Ba2NbS4 (I4/mmm) by r2SCAN meta-GGA => energy of formation -1.9 eV/atom
zinc-blende AlAs by derived from AMSET without the carriers' screening of phonons (r2SCAN's bands fitted to HSE06's, with spin-orbit coupling), and from the phonons' Boltzmann equation (r2SCAN) => peak figure of merit with holes at 600 K for the lattice scaled from 300 K 0.0382
Rb3NaRu2O8 (P-3m1) by HSE06 hybrid DFT => computed least direct gap 2.63 eV
NdVO3 (P2_1/m) by harmonic phonons in HSE06 (with PBEsol+U's Born charges) => root-mean-square displacement of O along one axis at 298 K by HSE06 0.077 Å, mean frequency of O's phonons by HSE06 411 cm⁻¹
CrMoF6 (R-3) by r2SCAN+U => bulk modulus 32 GPa
ZnAlSbTe (R3m) by r2SCAN meta-GGA (remark: the doped crystal may be unstable) => electron-phonon coupling λ with 0.1 electrons per atom in r2SCAN 0.64, logarithmic mean energy of the phonons that couple with 0.1 electrons per atom in r2SCAN 8.6 meV, superconducting temperature by anisotropic theory with 0.1 electrons per atom in r2SCAN 2.4 K, superconducting temperature with 0.1 electrons per atom in r2SCAN 2.3 K
ordered Mg0.5Hg0.5Te (R3m) by r2SCANh => computed least direct gap 1.07 eV, computed band gap with spin-orbit coupling 0.80 eV, density 5.80 g/cm³, energy above competing phases 10 meV/atom
CaOs4Sb12 skutterudite by r2SCAN meta-GGA => root-mean-square Fermi velocity 1.96 10⁵ m/s, plasma frequency along a 2.08 eV, plasma frequency along b 2.08 eV, plasma frequency along c 2.08 eV
Ta2O5 (Pmmn) by r2SCAN meta-GGA => shear modulus 62 GPa, Young's modulus 168 GPa; vs observed: Ta2O5 (amorphous): Young's modulus = 140 GPa (film); Ta2O5 (phase not stated): shear modulus = 58 GPa (effective C44 of textured sputtered film, surface acoustic waves)
Nd2Pd3Pb5 (Cmc2_1) by r2SCAN meta-GGA => volume 25 Å³/atom
FeZn7 (111) surface (Fm-3m) by r2SCAN meta-GGA => surface energy 0.8 J/m2
B2 PdAl (Pm-3m) by r2SCAN meta-GGA => depth of absorption at 30.4 nm by TDDFT 18.6 nm, depth of absorption at 58.4 nm by TDDFT 10.7 nm, reflectance at 30.4 nm by TDDFT 0.78 %, reflectance at 58.4 nm by TDDFT 9.9 %
WMo2MnB4 (Imm2) by r2SCAN meta-GGA => net moment 0.0 μB/atom
AgBiW2O8 (C2/m) by HSE06 hybrid DFT => computed band gap 4.0 eV
Nd2BC (C2/m) by rev-vdW-DF2 => energy of formation -0.3 eV/atom
zinc-blende HgSe by r2SCAN+rVV10, with independent particles => film's extinction coefficient k at 365 nm 1.24, film's refractive index n at 365 nm 2.32